First-principles data

W15Mo16Cr (space group F-43m) by r2SCAN meta-GGA => ρ$_{calc}$ 14.42 g/cm^3, energy relative to competing phases 24 meV/atom, E$_{coh}$ 6.64 eV atom⁻¹, N(E$_F$) 0.40 per eV per atom
Hf$_4$FeN$_2$ (space group Cmcm) by r2SCAN meta-GGA => bulk modulus B 196 GPa
LaMg$_4$Cu$_2$ (space group P4$_2$/mnm), (100) surface by r2SCAN meta-GGA => WF 3.06 eV
magnesium manganite (MgMn$_2$O$_4$) (space group I4$_1$/amd) by r2SCAN+U => E$_{form}$ -2.33 eV atom⁻¹
Y$_3$In$_5$ (space group Cmcm), (111) surface by r2SCAN meta-GGA => surface energy σ 0.90 J/m²
CsGeTaS$_5$ (space group P-1) by G0W0 with spin-orbit coupling => calculated band-gap energy 2.90 eV; vs expt.: CsGeTaS5 (triclinic): band gap = 1.99 eV
elpasolite-type (NH$_4$)$_2$NaAlF$_6$, (110) surface by r2SCAN meta-GGA (remark: perhaps lowered by a distortion) => surface energy σ 0.46 J/m²
Mg$_2$SnGeN$_4$ (space group Pc) by r2SCAN+rVV10 => volume per atom 12.7 Å^3/atom
AgSn$_2$As$_3$ (space group Cc), (010) surface by RPBE => surface energy σ 0.34 J/m²
Ba$_2$BiIrO$_6$ (space group R-3) by r2SCAN meta-GGA => volume per atom 15.3 Å^3/atom
La2SiO4Se (space group Pbcm) by r2SCAN meta-GGA => elastic shear modulus 50 GPa, Young's modulus 128 GPa
Gd$_4$Ni$_3$Bi$_8$ (space group P-42m) by r2SCAN meta-GGA => mean surface energy of the equilibrium morphology 0.73 J/m², percentage of total facet area from the dominant form in the equilibrium morphology 48 %, equilibrium morphology flatness 1.03, particle elongation (Gibbs–Wulff construction) 1, Wulff shape sphericity Ψ 0.95, E$_f$ of a 5 nm nanoparticle -0.405 eV atom⁻¹